Calculated properties

TiNbB2 in Amm2, No. 38, (0 1 0) surface, 9.8 Å film
functional: DFT (LDA)
remark: doubtful: it includes the strain energy of another functional's geometry
surface energy: 3.88 J/m2

MoSeTe in Pnma
functional: r2SCAN+D3(BJ)
formation energy: -0.51 eV/atom

Mo4S6TeSe in Cm, neutral Mo vacancy (site 4 of 4), 24-atom cell, from the pure elements
functional: r2SCAN+D3(BJ)
formation energy: 5.07 eV

Hg3Zn2SeTe4 in Cm, No. 8, (0 1 0) surface, 6.7 Å film
functional: DFT-PBE
surface energy: 0.16 J/m2

CuInS2 in P6_3/mmc, No. 194, neutral S monovacancy, 32-atom cell, from the pure elements
functional: RPBE
remark: doubtful
formation energy: 2.30 eV

Al3PAs2 in P3m1, No. 156, (11-20) surface, 4.0 Å film
functional: DFT-PBE
mean distance to the nearest neighbour: 2.363 Å
distance between the film's outermost nuclei: 2.545 Å
shortest distance between two atoms: 2.304 Å

In2AlGaN4 in Pm, No. 6, neutral antisite Al on the In sublattice (site 2 of 2), 32-atom cell
functional: DFT-PBE
mean outward shift of the defect site's first shell of neighbours: -0.217 Å
largest shift of a host atom: 0.243 Å

SnSi3CGe3 in Cm
functional: PET-OMat-S (machine-learned potential)
volume: 20.0 Å³/atom

La6GaAs in P4/mmm, No. 123, substitutional Ge on the As site, 1 in 4
functional: DFT-PBE
lattice constant a: 4.916 Å
lattice constant c: 9.801 Å
mean distance from the doped site to its 12 nearest neighbours: 3.458 Å
change in volume per atom: 0.348 %

PtS2 in P-3m1, sheet, 2 layers
functional: hybrid DFT (HSE06)
electron affinity: 4.58 eV

TiSSe in P3m1, No. 156, two-dimensional (2D) nanosheet, 2 layers
functional: vdW-DF2
remark: doubtful
work function: 5.69 eV

TiVO4 in Cmmm, No. 65
functional: DFT-PBEsol
remark: doubtful: the average over energy may be far from the value at the Fermi level itself, and can even change the other way
density of states within about 0.4 eV of the Fermi level: 0.432 states/eV per atom
spin polarisation near the Fermi level: 86.29 %